| compound | space group | system | method | remark | result |
|---|---|---|---|---|---|
| 4H-SiC | P63mc | B on C's site next to Ge on Si's site, 4H polytype, charge 0, spin 1/2, on the hexagonal site of Si and the quasi-cubic site of C, about C1 symmetry, nucleus: C with 4 Si at 1.89 Å, 6.2 Å from the atom with the most spin | r2SCAN on HSE06 geometries | in a test radical the isotropic part was over 25% off the all-electron value | isotropic HFCC for ¹³C 11.4 MHz; dipolar part of the ¹³C hyperfine interaction, (A∥ − A_iso)/2 7.06 MHz |
| diamond (carbon) | - | substitutional Y dopant, charge +2, spin 3/2, about C3v symmetry, nucleus: C with 3 C at 1.50 Å and 1 Y at 2.05 Å, 3.13 Å from the atom with the most spin | DD-PBE0 on HSE06 geometries | the ground state is unsure | isotropic HFCC for ¹³C 2.94 MHz; dipolar part of the ¹³C hyperfine interaction, (A∥ − A_iso)/2 4.34 MHz; Voronoi atomic spin population ρ 0.106 electrons |